Calculated properties

tetragonal BaSc$_{2}$As$_{2}$ [I4/mmm]
functional: HSE06
compression modulus: 44 GPa